Computed values

Calculations on N1 Ti1 (No. 225) (relaxed shear on the (110) plane in the [11̄0] direction at a fixed hydrostatic pressure of −2 GPa, stress and strain measured from equilibrium at that pressure) with DFT (r2SCAN) yield a strain enthalpy at 1.4% shear strain of 1.4 meV/atom, a strain enthalpy at 3.5% shear strain of 8.6 meV/atom, a strain enthalpy at 7% shear strain of 33.4 meV/atom and a strain enthalpy at 10.5% shear strain of 72.8 meV/atom.
Calculations on H atoms randomly occupying interstitial sites in Al1 Rh1 (No. 221) (c = 2.8/100 per lattice site, no phonons, direction-averaged) with LDA + Kubo-Greenwood on PBEsol geometries (remark: not checked against measurements) yield a residual electrical resistivity of 14.6 μΩ·cm and a residual electrical resistivity normalized by defect concentration of 5.2 μΩ cm per % of sites.